{"compound": "RuCo₂Ni₂Si₁₀", "space_group": "R3̄m, #166", "method": "DFT (PBEsol)", "N(E) within ~0.4 eV of EF [states/eV per atom]": 0.258}
{"compound": "HfMoZrNbO₈", "space_group": "P2, #3", "method": "DFT-LDA", "N(E) within ~0.4 eV of EF [states/eV per atom]": 0.296, "spin polarisation near the Fermi level [%]": 42.70, "maximum site-projected spin moment [μ_B]": 1.859}
{"compound": "Ti₃VO₈", "space_group": "C222, #21", "system": "uniaxial strain ε = -3% along [100]", "method": "PBEsol+U", "remark": "doubtful", "N(E) within ~0.4 eV of EF [states/eV per atom]": 0.192, "spin polarisation near the Fermi level [%]": 99.96}
{"compound": "ordered Ti₀.₃₇₅Hf₀.₂₅Zr₀.₃₇₅Si", "space_group": "Pmm2, #25", "system": "at the lattice parameters of Ti₃Hf₂Nb₃Si₈", "method": "DFT (PBEsol)", "N(E) within ~0.4 eV of EF [states/eV per atom]": 0.536}
{"compound": "NbTi₃O₈", "space_group": "C2/m, #12", "system": "under biaxial strain of +1.2% in the (100) plane", "method": "BLYP", "remark": "doubtful: the average over energy may be far from the value at the Fermi level itself, and can even change the other way", "N(E) within ~0.4 eV of EF [states/eV per atom]": 0.370}
{"compound": "Sr₃Rh₂S₇", "space_group": "I4/mmm, #139", "method": "DFT (PBE)", "N(E) within ~0.4 eV of EF [states/eV per atom]": 0.513}
{"compound": "FeSe", "space_group": "Cmme", "system": "+3% uniaxial strain along [010]", "method": "DFT-LDA", "N(E) within ~0.4 eV of EF [states/eV per atom]": 0.680, "maximum site-projected spin moment [μ_B]": 1.202}
{"compound": "Ta₂Nb₃MoC₆", "space_group": "P3m1, #156", "system": "under biaxial strain of -1% in the (112̄0) plane", "method": "r2SCAN meta-GGA", "N(E) within ~0.4 eV of EF [states/eV per atom]": 0.349}
{"compound": "B2 cobalt aluminide", "method": "DFT (PBE)", "remark": "doubtful", "N(E) within ~0.4 eV of EF [states/eV per atom]": 0.448}
{"compound": "manganese diselenide", "space_group": "Pa3̄, #205", "system": "collinear AFM, moments changing sign from one (111) plane to the next", "experiment": "MnSe2 (cubic, Pa-3): ordered moment 5 μB (for Mn, 4.2 K)", "method": "DFT (PBE)", "N(E) within ~0.4 eV of EF [states/eV per atom]": 0.703, "maximum site-projected spin moment [μ_B]": 1.755, "ΔE vs. FM start [meV per Mn atom]": -29.15}
{"compound": "Na₈InHg₃Pb₄", "space_group": "P6̄m2, #187", "system": "under biaxial strain of +3% in the (0001) plane", "method": "PBEsol+D3(BJ)", "N(E) within ~0.4 eV of EF [states/eV per atom]": 0.342}
{"compound": "TaVCN", "space_group": "P31m", "system": "+0.75% uniaxial strain along [11-20]", "method": "r2SCAN meta-GGA", "N(E) within ~0.4 eV of EF [states/eV per atom]": 0.606, "E(ε) − E(0) [meV atom⁻¹]": 0.848, "uniaxial stress (tension positive) [GPa]": 3.650}
{"compound": "face-centered tetragonal indium", "method": "WC", "remark": "doubtful", "N(E) within ~0.4 eV of EF [states/eV per atom]": 0.488}
{"compound": "Cr2MoO9", "space_group": "Cmmm", "system": "on the lattice of W2MoO9", "method": "r2SCAN meta-GGA", "N(E) within ~0.4 eV of EF [states/eV per atom]": 0.638, "maximum site-projected spin moment [μ_B]": 1.271}
{"compound": "AlBN2", "space_group": "P3m1", "method": "DFT-LDA", "N(E) within ~0.4 eV of EF [states/eV per atom]": 0.236}
{"compound": "ordered Na₀.₅Li₀.₅Mn₂S₄", "space_group": "F4̄3m, #216", "system": "under biaxial strain of +0.5% in the (110) plane", "method": "DFT (PBEsol)", "remark": "doubtful", "N(E) within ~0.4 eV of EF [states/eV per atom]": 0.494, "spin polarisation near the Fermi level [%]": -84.02}
{"compound": "CrTaTe4", "space_group": "P2/m", "system": "spins ferromagnetic", "method": "vdW-DF-cx", "N(E) within ~0.4 eV of EF [states/eV per atom]": 0.453, "spin polarisation near the Fermi level [%]": 6.70, "maximum site-projected spin moment [μ_B]": 2.741}
{"compound": "Nb3W3Co6Ni", "space_group": "Cm", "method": "AM05", "N(E) within ~0.4 eV of EF [states/eV per atom]": 1.129}
{"compound": "ordered NbW₀.₅Mo₀.₅O₄", "space_group": "C2/m, #12", "system": "under biaxial strain of +0.8% in the (100) plane", "method": "RPBE", "N(E) within ~0.4 eV of EF [states/eV per atom]": 0.449, "spin polarisation near the Fermi level [%]": -5.27, "maximum site-projected spin moment [μ_B]": 0.918}
{"compound": "MoC", "space_group": "P63/mmc", "system": "on the lattice of MoN", "method": "SCAN", "N(E) within ~0.4 eV of EF [states/eV per atom]": 0.331}
{"compound": "hcp nickel", "space_group": "P6₃/mmc, #194", "system": "collinear AFM, moments changing sign from one (0001) plane to the next", "method": "revTPSS", "remark": "doubtful: the average over energy may be far from the value at the Fermi level itself, and can even change the other way", "N(E) within ~0.4 eV of EF [states/eV per atom]": 2.081}
{"compound": "Mo₃Al₈", "space_group": "C2/m, #12", "system": "uniaxial strain ε = -1% along [010]", "method": "DFT (PBEsol)", "N(E) within ~0.4 eV of EF [states/eV per atom]": 0.205, "E(ε) − E(0) [meV atom⁻¹]": 0.904, "uniaxial stress (tension positive) [GPa]": -1.979}
{"compound": "W₆Ir₅Pt", "space_group": "Pmm2, #25", "method": "DFT (PBE)", "N(E) within ~0.4 eV of EF [states/eV per atom]": 0.578}
{"compound": "Hf3WO8", "space_group": "Pmmm", "system": "+3% biaxial strain in the (001) plane, other dimensions held", "method": "r2SCAN meta-GGA", "remark": "doubtful: the average over energy may be far from the value at the Fermi level itself, and can even change the other way", "N(E) within ~0.4 eV of EF [states/eV per atom]": 0.417}
{"compound": "WGe₂SiO₈", "space_group": "Immm, #71", "system": "under biaxial strain of -2.4% in the (001) plane", "method": "DFT-LDA", "N(E) within ~0.4 eV of EF [states/eV per atom]": 0.217, "E(ε) − E(0) [meV atom⁻¹]": 22.19, "half-trace of the in-plane stress tensor (compression negative) [GPa]": -16.65}
{"compound": "Hf2Zr4CB5", "space_group": "P3m1", "method": "DFT (PBE)", "N(E) within ~0.4 eV of EF [states/eV per atom]": 0.511}
{"compound": "HfMn₆Sn₄Ge₂", "space_group": "P6/mmm, #191", "method": "DFT (PBE)", "N(E) within ~0.4 eV of EF [states/eV per atom]": 0.534, "spin polarisation near the Fermi level [%]": -3.81, "maximum site-projected spin moment [μ_B]": 2.154}
{"compound": "Nb₃S₄", "space_group": "P6₃/m, #176", "method": "WC", "N(E) within ~0.4 eV of EF [states/eV per atom]": 0.462}
{"compound": "Si₃CGe₂", "space_group": "Cm, #8", "system": "under biaxial strain of +2% in the (010) plane", "method": "GFN1-xTB (tight binding)", "N(E) within ~0.4 eV of EF [states/eV per atom]": 0.143, "E(ε) − E(0) [meV atom⁻¹]": 9.113, "half-trace of the in-plane stress tensor (compression negative) [GPa]": 3.832}
{"compound": "antimony", "space_group": "Im3̄m, #229", "method": "revPBE", "remark": "doubtful", "N(E) within ~0.4 eV of EF [states/eV per atom]": 0.604}
{"compound": "ordered WTiS₁.₅Se₂.₅", "space_group": "Pm, #6", "method": "DFT (PBE)", "N(E) within ~0.4 eV of EF [states/eV per atom]": 0.554}
{"compound": "Al₄TiC₄", "space_group": "P3̄m1, #164", "method": "DFT (PBE)", "N(E) within ~0.4 eV of EF [states/eV per atom]": 0.145}